compound; system; functional; remark; E_seg, 9th → 3rd layer, under a dimer row (negative if favorable) [eV]
clean Si(001)-2×1 whose outermost atomic layer is Sb; neutral Ge atom on Si's site, surface supercell of 2.36 nm²; HSE06-D3(BJ)//r2SCAN+rVV10; "r2SCAN+rVV10 missed its lab check; includes a rearrangement of the surface"; 0.05
2×1-reconstructed clean Si(001) surface at +1.5% biaxial in-plane strain; neutral Sn atom on Si's site, surface supercell of 2.44 nm²; RPBE//r2SCAN+rVV10; "r2SCAN+rVV10 missed its lab check; includes a rearrangement of the surface"; -0.11
clean Si(001)-2×1 whose outermost atomic layer is Sb; neutral In atom on Si's site, surface supercell of 2.36 nm²; RPBE//r2SCAN+rVV10; "r2SCAN+rVV10 missed its lab check; includes a rearrangement of the surface; its electronic state is in doubt"; 0.09
unpassivated, adsorbate-free Ge(001) surface, 2×1; neutral Sn atom on Ge's site, surface supercell of 1.28 nm²; HSE06-D3(BJ)//r2SCAN+rVV10; "r2SCAN+rVV10 missed its lab check; includes a rearrangement of the surface"; -0.04
Cl-covered Si(001)-2×1; neutral S atom on Si's site, 2.36 nm² cell; HSE06-D3(BJ)//r2SCAN+rVV10; "r2SCAN+rVV10 missed its lab check; includes a rearrangement of the surface"; -0.43